DFT results

## Sc2RuCo (space group Fm-3m, no. 225)
DFT (r2SCAN) results
incompressibility: 141 GPa

## Ba2SrSnSe3S (space group Pm, no. 6)
hybrid DFT (HSE06) results
remark: doubtful
CBM effective mass: 0.44 mₑ